Simulation summary

- amorphous ternary oxide containing indium and zinc in a mole ratio of 1 to 2, O atom (bonded to 2 In and 2 Zn; 3.01 Å from the defect) at an O vacancy (charge +2; the missing O was bonded to 3 In and 2 Zn; nearest metals Zn at 2.2 Å, In at 2.4 Å, In at 2.4 Å, Zn at 2.4 Å and In at 2.6 Å): r2SCAN meta-GGA (remark: such values missed their lab check; a learned potential made the glass) NQCC C_Q for ¹⁷O 1.60 MHz, electric field gradient asymmetry parameter 0.66
- zircon-type ZrSiO₄, substitutional P impurity at the Zr site (PZr): HSE06 hybrid DFT (remark: this method missed its lab check) maximum stable charge state 1 e
- gas-phase reaction AlMeCl2(OMe2) → AlMeCl2 + Me2O: ωB97M(2)//PBE0-D3(BJ) (remark: this method missed its lab check) BDE at 298 K 116.7 kJ mol⁻¹
- surface step SiCH₃* + H* → CH₄* + Si* over Si-terminated WSi₂(112) (tetragonal phase): optB88-vdW//rev-vdW-DF2 (remark: not checked against measurements) ΔE of reaction with adsorbates at infinite separation 0.50 eV
- Br-transfer step from adsorbed WBr₅ to the W(110) surface, WBr₅* → WBr₄* + Br*: RPBE//rev-vdW-DF2 (remark: it probably has a faster way to split; further bonds break past the saddle) transition-state energy relative to the adsorbed reactant 0.05 eV, TS energy vs. gas-phase reactant -3.86 eV
- Cl-for-O substitution in amorphous In-Zn oxide with 1 In to every 3 Zn, site-averaged: HSE06 hybrid DFT (remark: a learned potential made the glass; not checked against measurements) reaction energy for filling the oxygen vacancy with ½Cl₂ (charge state 0 → +1, Fermi level at the CBM, negative if favorable) -1.88 eV, reaction energy for filling the oxygen vacancy with ½Cl₂ (charge state +2 → +1, Fermi level at the CBM, negative if favorable) -1.28 eV
- α-quartz SiO2 in P3221, B on Si's site next to interstitial H, charge +1, spin 1/2, about C1 symmetry, nucleus: H with 1 O at 0.98 Å, part of the defect, 2.92 Å from the atom with the most spin: DD-PBE0 on HSE06 geometries (remark: HSE06, which gave the structure, may spread the hole too far) ¹H Fermi contact coupling 0.10 MHz, ¹H dipolar hyperfine coupling T (A∥ = a_iso + 2T) 2.52 MHz, Voronoi spin population of the atom -0.001 electrons
- a-In–Ga–Zn–O with cation ratio In:Ga:Zn = 1:1:2, Zn atom (bonded to 5 O; 3.59 Å from the defect) at an O vacancy (charge +2; the missing O was bonded to 2 Ga and 1 Zn; nearest metals Ga at 2.1 Å, Zn at 2.4 Å, Zn at 3.1 Å, Ga at 3.2 Å and Zn at 3.5 Å): r2SCAN meta-GGA (remark: such values missed their lab check; a learned potential made the glass; the sign means little, as η is near 1) zinc-67 quadrupolar coupling C_Q 18.5 MHz, electric field gradient asymmetry parameter 0.98
- amorphous In-Ga oxide (In:Ga = 3:1), In atom (bonded to 5 O; 2.29 Å from the defect) at an O vacancy (charge +2; the missing O was bonded to 1 In and 2 Ga; nearest metals Ga at 2.1 Å, In at 2.3 Å, Ga at 2.8 Å, In at 3.4 Å and Ga at 3.4 Å): r2SCAN meta-GGA (remark: such values missed their lab check, which had only other elements; a learned potential made the glass; includes a lasting rearrangement of the glass) ¹¹⁵In C_Q 186 MHz, electric field gradient asymmetry parameter 0.45
- individual Ru atom on the (211) surface of Mo: r²SCAN+rVV10 (remark: the slab's magnetism may be an artefact) adatom–Mo bond length (shortest) at the lowest-barrier diffusion transition state 2.44 Å, vertical distance above the clean surface's outermost atom at the saddle of the minimum-barrier hop 1.19 Å, atoms-in-molecules (AIM) charge at the saddle point of the minimum-barrier hop -0.58 e, adatom local spin magnetic moment, magnitude, by Hirshfeld analysis at the saddle of the minimum-barrier hop 1.01 μ_B
- Si vacancy with added 2 H near the interface of Si3N4 on Si(001), depth in Si = 3.8 Å, relative to interface 1: HSE06 hybrid DFT (remark: one site in one model; the defect moves or rebonds away from this site; includes a wider rearrangement of the stack; not checked against measurements) binding energy of 2 H relative to free atoms (positive = bound), in charge state 0 before and after 5.57 eV, binding energy of 2 H relative to free atoms (positive = bound), in charge state -2 before and after 5.07 eV, binding energy (positive if bound) relative to 2 free H atoms (Fermi level at mid-gap of Si) 5.57 eV, binding energy (positive if bound) relative to 2 free H atoms (Fermi level at the CBM of Si) 5.23 eV
- GeSi3 in P-4m2, Fe on Ge's site, an ordered alloy: G0W0 from r²SCAN + r²SCAN relaxation energies (remark: less sure for a partly filled d or f shell; not converged with the cell's size; not checked against measurements) transition level ε(0/-1) measured from the VBM 0.89 eV
- gas-phase dissociation Fe(CO)4(SMe2) → Fe(CO)4 + Me2S: B2GP-PLYP-D3(BJ)//ωB97X-D3(BJ) (remark: not checked against measurements; the double hybrid and the other functionals disagree; a ground state's spin is unsure; spin-contaminated) bond dissociation energy D_0 2.83 eV
- the gas-phase dissociative ionization e⁻ + CF3SO3H → CF3SO2 + OH⁺ + 2 e⁻, parent molecule: trifluoromethanesulfonic acid: CCSD(T)//ωB97X-D3(BJ) (remark: not checked against measurements) thermochemical reaction threshold ΔE(0 K) 16.71 eV
- layer of ethylbenzene adsorbed on the Ru(101̄5) surface, 1.35 nm² cell, PhEt: ethylbenzene: rev-vdW-DF2 (remark: not checked against measurements; a forced packing, past saturation) average E_ads at 4.4 adsorbates/nm², negative for exothermic adsorption -0.34 eV
- gaseous Mo(NtBu)2(NH2)2, name: diamidobis(tert-butylimido)molybdenum: binary-encounter-Bethe (BEB) theory on Hartree-Fock orbitals with an ωB97M-V threshold (remark: not checked against measurements; Hartree-Fock's electronic state may differ from DFT's) total electron-impact ionization cross section Q_ion(10 eV) 0.388 Å², total electron-impact ionization cross section Q_ion(12 eV) 1.40 Å², total electron-impact ionization cross section Q_ion(15 eV) 4.09 Å², total electron-impact ionization cross section Q_ion(20 eV) 11.4 Å², total electron-impact ionization cross section Q_ion(30 eV) 22.4 Å², total electron-impact ionization cross section Q_ion(50 eV) 31.9 Å²
- O adsorbed on clean Cu(100), coverage 15.8 nm⁻², reaction 1/2 O2(g) → O(surface), A = 1.01 nm² per surface cell: rev-vdW-DF2//r²SCAN+rVV10 (remark: r2SCAN+rVV10 missed its lab check; a rebuilt layer, which a real surface needn't reach; r2SCAN+rVV10's magnetism here may be an artefact) mean differential reaction energy over the range from zero to this coverage -1.43 eV, mean energy of reaction for raising the coverage from 11.8 per nm² to this value -1.07 eV
- a 5-atom Ni cluster on bare TiN(100), unreacted with the surface: r²SCAN+rVV10 (remark: this method missed its lab check) energy of the heaped or upright form less the flat-lying form -0.58 eV
- gaseous Si(O)MeF⁺, doublet, cation of: fluoro(methyl)oxosilicon: ωB97X-D3(BJ) interatomic distance d(Si-O) 1.622 Å, interatomic distance d(Si-C) 1.805 Å, interatomic distance d(Si-F) 1.542 Å, bond angle ∠(C–Si–F) 124 degrees, bond angle ∠(C–Si–O) 122 degrees, bond angle ∠(F–Si–O) 113 degrees
- e + ScFCl₂ → Cl + ScFCl+ + 2e (dissociative ionization, gas phase): PBE0-D3(BJ)//ωB97X-D3(BJ) (remark: not checked against measurements) thermochemical reaction threshold ΔE(0 K) 12.22 eV
- HfZrO4 in Pc, vacancy of O next to a vacancy of O, polar orthorhombic phase, Hf and Zr in alternate (001) planes, charge -1, spin 1/2, on the O site with 2 Hf and 2 Zr at a mean 2.19 Å and the O site with 2 Hf and 2 Zr at a mean 2.19 Å, about C1 symmetry, nucleus: Zr with 6 O at 2.07 to 2.24 Å, 3.4 Å from the atom with the most spin: r²SCAN on HSE06 geometries (remark: this charge is never the stable one) Voronoi spin population of the atom 0.065 electrons
- a-Si₃N₄ with 4.3 NH₂/nm² and 4.3 NH/nm², reaction C2H3O2* + H* → AcOH at a full inhibitor layer of acetic acid (bound by AcOH + NH2* → C2H3O2* + NH3; 4.3 per nm²), slab cell with a surface area of 1.16 nm²: optB88-vdW//r²SCAN+rVV10 (remark: r2SCAN+rVV10 missed its lab check on layers' densities and losses; a higher saddle may lie on the way; its edge-sharing tetrahedra may be unusually reactive; one patch of a glass that a learned potential made; the saddle may be that of another motion; the slab has a lower form) barrier height 2.16 eV
- cubic gallium monoarsenide, substitutional Sn impurity at the As site (SnAs), charge -1, atom: Ga with 3 As at 2.46 Å and 1 Sn at 2.53 Å, 2.5 Å from the defect: HSE06 ΔSCF on r²SCAN geometries (remark: such values missed their lab check, which had only other elements; one k-point can split like atoms by about 0.3 eV) Ga 2p binding energy shift with respect to the pristine bulk -0.70 eV
- the (30-34)[1-210] symmetric tilt grain boundary in hcp Os: GGA-PBEsol (remark: not checked against measurements) work of separation of the interface 5.75 J/m^2